Compound & Symmetry & lab value & Functional & Remark & Formation energy from the elements [eV/atom] \\
\hline
NbTaAl$_6$ & C2/m, No. 12 & - & MS-B86bl & doubtful: it includes the strain energy of another functional's geometry & -0.37 \\
InGaZnO$_4$ (IGZO) & Imma, No. 74 & - & PBEsol & - & -1.68 \\
WO$_3$ (tungstic oxide) & P$\bar{4}$2$_1$m, No. 113 & WO3 (monoclinic, P21/c): formation enthalpy -842.7 kJ/mol (298 K) & HSE06 & - & -2.12 \\
Sr4RuN4 & C2/c & - & AM05 & doubtful: it includes the strain energy of another functional's geometry & -0.71 \\
NbVCu8 & Cmmm & - & PET-OMat-S (machine-learned potential) & - & 0.05 \\
Sr2Ir2Zn3Cd & Pm & - & r2SCAN+rVV10 & - & -0.23 \\
Ca$_3$InAsO$_3$ & P6$_3$/mmc, No. 194 & - & r2SCAN & - & -1.83 \\
Ti$_2$Pt$_2$GeSi & R3m, No. 160 & - & TM & doubtful: it includes the strain energy of another functional's geometry & -0.86 \\
Fr$_2$Na$_3$I$_2$Br$_3$ & C2/m, No. 12 & - & r2SCAN+SOC & - & -1.81 \\
BeCd$_2$Te$_3$ & Cc, No. 9 & - & HSE06 & - & -0.53 \\
In4N3As & P3m1 & - & r2SCAN & - & 0.00 \\
Ba$_5$SSe$_4$ & Immm, No. 71 & - & OFR2 & - & -2.23 \\
LuHfTaO$_6$ & P4$_2$nm, No. 102 & - & r2SCAN+D3(BJ)-ATM & - & -3.59 \\
Hf$_3$ZrB$_4$ & Cm, No. 8 & - & optB86b-vdW & doubtful: it includes the strain energy of another functional's geometry & -0.74 \\
LuSc3Zn2In2 & I4mm & - & r2SCAN+D3(BJ)-ATM & - & -0.49 \\
PtPd$_2$Ga & Fmmm, No. 69 & - & PBEsol & - & -0.49 \\
PtCuGa & P63/mmc & - & MACE-MPA-0 (machine-learned potential) & - & -0.37 \\
Nb$_2$IrPd & P4/mmm, No. 123 & - & PBEsol & - & -0.45 \\
MgBi$_2$O$_6$ & P$\bar{3}$1m, No. 162 & - & rev-vdW-DF2 & - & -1.34 \\
Sc$_2$IrCu & Fm$\bar{3}$m, No. 225 & - & SCAN+rVV10 & - & -0.83 \\
MgZn$_4$O$_5$ & C2/m, No. 12 & - & r2SCAN & - & -1.82 \\
CuIn$_4$AlTe$_8$ & P$\bar{4}$2m, No. 111 & - & r2SCAN+D3(BJ)-ATM & - & -0.42 \\
TiTaSi2 & Immm & - & AM05 & doubtful: it includes the strain energy of another functional's geometry & -0.51 \\
TiSi$_2$C$_3$ & P3m1, No. 156 & - & optB88-vdW & - & -0.24 \\